{"compound": "AsGaInP", "space_group": "#160", "system": "under uniaxial strain of +1.5% in the [11-20] direction, other dimensions fixed", "method": "GGA-PBE", "avg. NN distance r_NN [Å]": 2.467, "shortest bond length from In to its first coordination sphere [Å]": 2.563, "first-shell In bond distance (max.) [Å]": 2.680}
{"compound": "MoNb2Se8W", "space_group": "#25", "system": "biaxially strained by +1% in the (010) plane, cell otherwise fixed", "method": "r2SCAN+D3(BJ)", "avg. NN distance r_NN [Å]": 2.551, "shortest bond length from Se to its first coordination sphere [Å]": 2.531, "first-shell Se bond distance (max.) [Å]": 2.614}
{"compound": "HfSe8Sn2Zr", "system": "nanosheet, lattice fixed to that of HfZrSn2S8", "method": "r²SCAN", "avg. NN distance r_NN [Å]": 2.642, "distance between the outermost atomic planes [Å]": 3.444, "average Se-site bond length (3 nearest neighbors) [Å]": 2.671}
{"compound": "CuGaS2", "space_group": "#156", "system": "-1% (0001) biaxial strain", "method": "GGA-PBEsol", "remark": "doubtful", "avg. NN distance r_NN [Å]": 2.222, "shortest bond length from S to its first coordination sphere [Å]": 2.197, "out-of-plane strain ε_⊥ for the (0001) orientation [%]": 0.612}